According to HSE06 hybrid DFT, a defect pair of interstitial nitrogen and interstitial nitrogen in wurtzite aluminum nitride in P63mc, no. 186 (charge -1, spin 1/2, about C1 symmetry, nucleus: N with 2 N at 1.33 to 1.43 Å and 2 Al at 1.80 to 2.04 Å, part of the defect, 1.33 Å from the atom with the most spin) has a smallest-magnitude principal value of the ¹⁴N hyperfine tensor of -6.05 MHz, a ¹⁴N principal hyperfine coupling constant (middle by magnitude) of -6.98 MHz, a largest-magnitude principal value of the ¹⁴N hyperfine tensor of 30.9 MHz and a core spin-polarisation contribution to the ¹⁴N Fermi contact term of -11.8 MHz.
According to HSE06 hybrid DFT, a defect pair of a substitutional zinc impurity at the gallium site and a substitutional cadmium impurity at the gallium site in wurtzite gallium nitride (charge -1, spin 1/2, about C1 symmetry, nucleus: N with 3 Ga at 1.92 to 1.93 Å and 1 Zn at 2.02 Å, 3.07 Å from the atom with the most spin) has a smallest-magnitude principal value of the ¹⁴N hyperfine tensor of 5.90 MHz, a ¹⁴N principal hyperfine coupling constant (middle by magnitude) of 5.93 MHz, a largest-magnitude principal value of the ¹⁴N hyperfine tensor of 23.7 MHz and a core spin-polarisation contribution to the ¹⁴N Fermi contact term of -5.97 MHz.
At the HSE06 hybrid DFT level, a defect pair of a nitrogen-site vacancy and a substitutional hafnium impurity at the silicon site in beta-silicon nitride in P63/m, no. 176 (charge 0, spin 1/2, on the N site with 3 Si at a mean 1.73 Å, about Cs symmetry, nucleus: N with 3 Si at 1.72 to 1.73 Å, 3.82 Å from the atom with the most spin, mean of 2 alike) shows a smallest-magnitude principal value of the ¹⁴N hyperfine tensor of 3.55 MHz, a ¹⁴N principal hyperfine coupling constant (middle by magnitude) of 3.64 MHz, a largest-magnitude principal value of the ¹⁴N hyperfine tensor of 6.16 MHz and a core spin-polarisation contribution to the ¹⁴N Fermi contact term of -0.61 MHz.
According to HSE06 hybrid DFT, a defect pair of a substitutional carbon impurity at the nitrogen site and a substitutional carbon impurity at the boron site in h-boron nitride (at the measured lattice, charge +1, spin 1/2, about C2v symmetry, nucleus: N with 3 B at 1.43 to 1.46 Å, 2.57 Å from the atom with the most spin, mean of 2 alike) has a smallest-magnitude principal value of the ¹⁴N hyperfine tensor of -0.37 MHz, a ¹⁴N principal hyperfine coupling constant (middle by magnitude) of -0.81 MHz, a largest-magnitude principal value of the ¹⁴N hyperfine tensor of 3.75 MHz and a core spin-polarisation contribution to the ¹⁴N Fermi contact term of -1.50 MHz.